Simulation summary

Pd5Mg (P-62m) | r2SCAN | second-order elastic constant C33 235.5 GPa | second-order elastic constant C44 42.92 GPa | ν (Hill average) 0.362 | speed of sound (longitudinal, polycrystalline) 4.628 km s⁻¹ | shear sound speed (polycrystalline) 2.150 km s⁻¹ | Debye temperature from elastic constants 291.5 K
TeBiCl (P3m1) | rev-vdW-DF2 | second-order elastic constant C33 25.25 GPa | second-order elastic constant C44 11.41 GPa | ν (Hill average) 0.262